anatase-phase TiO<sub>2</sub> with 2 Al substituted for Ti and 1 O atom removed in a cell of 12 formula units, SQS, no configurational averaging, zero-stress cell, space group: P1, axes: ideal anatase, a ≤ b, single domain, strain-clamped, 0 K | DFT (PBEsol) (remark: the same calculation in r2SCAN+rVV10 missed its lab check) | dielectric constant along b between fields of ±1 MV/cm 44.1 | b-axis induced polarization at E = 1 MV/cm (stiffer bias polarity) 3.80 μC cm⁻² | W<sub>st</sub> (1 MV/cm, E ∥ b, stiffer sense) 1.88 J/cm³ | b-axis polarization induced by a 1 MV/cm field of the softer polarity 3.82 μC cm⁻² | energy stored per unit volume in a 1 MV/cm field along the softer of the ±b directions 1.89 J/cm³
perovskite-type SrTiO<sub>3</sub> in which hafnium replaces 1 of the titanium atoms in 4 formula units, (111) film at 0% biaxial strain, space group P1, pseudocubic axes a ≤ b ≤ c, single domain at 0 K and fixed strain | DFT-LDA (remark: the same calculation in r2SCAN+rVV10 missed its lab check; for one orientation of the dopants; the cell is polar, so this may be a frozen ferroelectric's response; omits the quantum motion that keeps real SrTiO3 non-polar) | through-thickness large-signal dielectric constant κ for a ±1 MV/cm field swing 137 | change in out-of-plane polarization from 0 to 1 MV/cm, for the stiffer sign of the field 8.70 μC cm⁻² | energy-storage density W at 1 MV/cm normal to the film in the stiffer sense 3.89 J/cm³
TiO<sub>2</sub> in the rutile structure with Al on 2 of the Ti sites and 1 O site left vacant in 8 formula units, lowest-energy arrangement considered, +1% biaxial epitaxial strain, (001) film, space group Cm, ideal rutile axes ordered a ≤ b, single-domain state at 0 K with strain held fixed | DFT-LDA (remark: the same calculation in r2SCAN+rVV10 missed its lab check; undoped rutile TiO2 comes out much too soft) | through-thickness large-signal dielectric constant κ for a ±1 MV/cm field swing 69.1 | change in out-of-plane polarization from 0 to 1 MV/cm, for the stiffer sign of the field 5.79 μC cm⁻² | energy-storage density W at 1 MV/cm normal to the film in the stiffer sense 2.82 J/cm³
perovskite SrTiO3 with 4 Ba for Sr in 8 formula units, one quasi-random cell, (001) film clamped to the lattice of SrRuO3, space group P42mc, pseudocubic axes a ≤ b, single domain at 0 K and fixed strain | DFT-LDA (remark: the same calculation in r2SCAN+rVV10 missed its lab check; for one orientation of the dopants; the cell is polar, so this may be a frozen ferroelectric's response; omits the quantum motion that keeps real SrTiO3 non-polar) | through-thickness large-signal dielectric constant κ for a ±1 MV/cm field swing 61.7 | change in out-of-plane polarization from 0 to 1 MV/cm, for the stiffer sign of the field 4.22 μC cm⁻² | energy-storage density W at 1 MV/cm normal to the film in the stiffer sense 1.98 J/cm³
rutile cell of 8 TiO<sub>2</sub> formula units in which sulfur replaces 1 of the oxygen atoms, stress-free, space group Cm, the ideal rutile cell's axes a ≤ b, single domain at 0 K and fixed strain | DFT (PBEsol) (remark: the same calculation in r2SCAN+rVV10 missed its lab check; the cell is polar, so this may be a frozen ferroelectric's response; undoped rutile TiO2 comes out much too soft) | ΔD/(ε<sub>0</sub> ΔE) along c between E = ±1 MV/cm 96.1 | polarization change ΔP along c under an applied field of 1 MV/cm 8.42 μC cm⁻² | stored energy density U under an electric field of 1 MV/cm along c 4.22 J/cm³
anatase cell of 8 TiO<sub>2</sub> units with 1 Mg and 2 Sb occupying Ti positions, lowest-energy config. found, stress = 0, SG P2, ideal anatase axes, a ≤ b, single domain, const. strain, T = 0 K | r2SCAN+rVV10 with PBEsol's Born charges and ε∞ (remark: this method missed its lab check) | dielectric constant along b between fields of ±1 MV/cm 29.4 | b-axis induced polarization at E = 1 MV/cm (stiffer bias polarity) 2.50 μC cm⁻² | W<sub>st</sub> (1 MV/cm, E ∥ b, stiffer sense) 1.24 J/cm³ | b-axis polarization induced by a 1 MV/cm field of the softer polarity 2.53 μC cm⁻² | energy stored per unit volume in a 1 MV/cm field along the softer of the ±b directions 1.25 J/cm³
TiO<sub>2</sub> (anatase, 8 f.u. cell, 1 Zr in place of Ti), (101) film at -2% biaxial strain, space group Cm, the ideal anatase cell's axes, single domain at 0 K and fixed strain | DFT-LDA (remark: the same calculation in r2SCAN+rVV10 missed its lab check) | through-thickness large-signal dielectric constant κ for a ±1 MV/cm field swing 62.8 | change in out-of-plane polarization from 0 to 1 MV/cm, for the stiffer sign of the field 5.03 μC cm⁻² | energy-storage density W at 1 MV/cm normal to the film in the stiffer sense 2.46 J/cm³
anatase TiO2 with 1 Ge for Ti in 16 formula units, stress-free, space group P-4m2, the ideal anatase cell's axes a ≤ b, single domain at 0 K and fixed strain | DFT (PBEsol) (remark: the same calculation in r2SCAN+rVV10 missed its lab check) | dielectric constant along b between fields of ±1 MV/cm 53.0 | induced polarization ΔP along b at E = 1 MV/cm 4.61 μC cm⁻² | dielectric energy density at an applied field of 1 MV/cm in the b direction 2.29 J/cm³
perovskite (SrHfO<sub>3</sub>)_8 cell with Mg occupying 1 and Ta occupying 2 of the Hf positions, lowest arrangement found, stress-free, space group P-1, pseudocubic axes a ≤ b ≤ c, single domain at 0 K and fixed strain | DFT (PBEsol) (remark: not checked against measurements) | large-signal ε<sub>r</sub> (E ∥ a, ±1 MV/cm) 34.5 | field-induced polarization along a at 1 MV/cm 2.97 μC cm⁻² | W<sub>st</sub> (1 MV/cm, E ∥ a) 1.48 J/cm³
Ruddlesden-Popper Sr3Ti2O7 with 1 Ba for Sr in 2 formula units, stress-free, space group Cmmm, the ideal Ruddlesden-Popper cell's axes a ≤ b, single domain at 0 K and fixed strain | DFT (PBEsol) (remark: the same calculation in r2SCAN+rVV10 missed its lab check) | dielectric constant along b between fields of ±1 MV/cm 146 | induced polarization ΔP along b at E = 1 MV/cm 12.85 μC cm⁻² | dielectric energy density at an applied field of 1 MV/cm in the b direction 5.07 J/cm³
TiO<sub>2</sub> in the rutile structure with Bi on 2 of the Ti sites and 1 O site left vacant in 16 formula units, most stable configuration found, fully relaxed cell, monoclinic Cm, parent rutile axes with a ≤ b, monodomain, constant strain, T = 0 K | r2SCAN+rVV10 with PBEsol's Born charges and ε∞ (remark: this method missed its lab check; the rutile cell can't hold a distortion that may lower it; seems to include a switch that may be irreversible; the cell is polar, so this may be a frozen ferroelectric's response; undoped rutile TiO2 comes out much too soft) | ΔD/(ε<sub>0</sub> ΔE) along c between E = ±1 MV/cm 314 | induced polarization P<sub>ind</sub> at E = 1 MV/cm (along c, stiffer polarity) 14.04 μC cm⁻² | dielectric energy density at 1 MV/cm along the stiffer of the ±c directions 5.96 J/cm³ | change in c-axis polarization on applying 1 MV/cm along c with the softer polarity 41.33 μC cm⁻² | ESD at 1 MV/cm (along c, softer polarity) 11.40 J/cm³
anatase polymorph of TiO<sub>2</sub> doped substitutionally with 1 Al (for Ti) and interstitially with 1 Li per 16 formula units, lowest-energy config. found, stress = 0, SG C2, ideal anatase axes, a ≤ b, single domain, const. strain, T = 0 K | DFT (PBEsol) (remark: the same calculation in r2SCAN+rVV10 missed its lab check) | dielectric constant along b between fields of ±1 MV/cm 59.3 | b-axis induced polarization at E = 1 MV/cm (stiffer bias polarity) 5.16 μC cm⁻² | W<sub>st</sub> (1 MV/cm, E ∥ b, stiffer sense) 2.56 J/cm³ | b-axis polarization induced by a 1 MV/cm field of the softer polarity 5.17 μC cm⁻² | energy stored per unit volume in a 1 MV/cm field along the softer of the ±b directions 2.57 J/cm³
perovskite CaTiO<sub>3</sub> with 2 Al substituting for Ti and 1 O vacancy per 8 formula units, lowest-energy configuration found, zero stress, space group P1, pseudocubic axes a ≤ b ≤ c, single-domain response at 0 K and constant strain | DFT (PBEsol) (remark: the same calculation in r2SCAN+rVV10 missed its lab check; seems to include a switch that may be irreversible; the cell is polar, so this may be a frozen ferroelectric's response; r2SCAN+rVV10 overestimates undoped CaTiO3's permittivity) | ΔD/(ε<sub>0</sub> ΔE) along c between E = ±1 MV/cm 162 | induced polarization P<sub>ind</sub> at E = 1 MV/cm (along c, stiffer polarity) 9.92 μC cm⁻² | dielectric energy density at 1 MV/cm along the stiffer of the ±c directions 4.10 J/cm³ | change in c-axis polarization on applying 1 MV/cm along c with the softer polarity 18.62 μC cm⁻² | ESD at 1 MV/cm (along c, softer polarity) 5.82 J/cm³
anatase TiO2 with 1 Ce for Ti in 8 formula units, stress-free, space group Cm, the ideal anatase cell's axes a ≤ b, single domain at 0 K and fixed strain | DFT (PBEsol) (remark: the same calculation in r2SCAN+rVV10 missed its lab check; functionals give different space groups; the cell is polar, so this may be a frozen ferroelectric's response) | large-signal ε<sub>r</sub> (E ∥ a, ±1 MV/cm) 95.6 | P(1 MV/cm) − P(0) along a in the stiffer sense 6.91 μC cm⁻² | energy storage density at 1 MV/cm along the a axis, in the stiffer sense 2.87 J/cm³ | field-induced polarization along a at 1 MV/cm (softer sense) 9.84 μC cm⁻² | stored energy density ∫E dP from 0 to 1 MV/cm along a, in the softer sense 3.00 J/cm³
perovskite SrTiO3 with 1 Hf for Ti in 4 formula units, (111) film clamped to the lattice of SrRuO3, space group P1, pseudocubic axes a ≤ b ≤ c, single domain at 0 K and fixed strain | DFT-LDA (remark: the same calculation in r2SCAN+rVV10 missed its lab check; for one orientation of the dopants; seems to include a switch that may be irreversible; the cell is polar, so this may be a frozen ferroelectric's response; omits the quantum motion that keeps real SrTiO3 non-polar) | through-thickness large-signal dielectric constant κ for a ±1 MV/cm field swing 177 | change in out-of-plane polarization from 0 to 1 MV/cm, for the stiffer sign of the field 11.53 μC cm⁻² | energy-storage density W at 1 MV/cm normal to the film in the stiffer sense 4.48 J/cm³
perovskite-type CaTiO<sub>3</sub> in which germanium replaces 1 of the titanium atoms in 8 formula units, unstressed P-1 cell, pseudocubic setting a ≤ b ≤ c, monodomain, constant strain, 0 K | DFT-LDA (remark: the same calculation in r2SCAN+rVV10 missed its lab check; r2SCAN+rVV10 overestimates undoped CaTiO3's permittivity) | ΔD/(ε<sub>0</sub> ΔE) along c between E = ±1 MV/cm 105 | polarization change ΔP along c under an applied field of 1 MV/cm 9.19 μC cm⁻² | stored energy density U under an electric field of 1 MV/cm along c 4.19 J/cm³